{"compound": "Cd2Zn4S3TeSe2", "space_group": "Cm, No. 8", "method": "DFT-PBE", "alloy formation enthalpy from the Cm parent compounds Cd2Zn4S3Te3 and Cd2Zn4S3Se3 [meV/atom]": 15.10}